First-principles data

zirconium vanadium oxide (ZrV2O7) in Pa-3
functional: r2SCAN+U
magnetic moment per atom: 0.0 μ_B/atom

lanthanum niobium tungsten oxide (La7Nb3W4O30) in R3
functional: HSE06
computed minimum direct band gap: 4.95 eV
mass density: 7.04 g cm⁻³
E_hull (compound itself excluded from the hull): 10 meV atom⁻¹